First-principles data

formula & symmetry & case & theory & remark & electron affinity [eV] \\
\hline
ordered In$_{0.8}$Al$_{0.2}$P$_{0.6}$As$_{0.4}$ & R3m & (11$\bar{2}$0) surface plane, 6.2 Å film & DFT (LDA) & - & 4.9 \\
Bi$_5$SbTe$_9$ & Cm & 2D form, 2 layers & r²SCAN+D3(BJ) & doubtful & 4.3 \\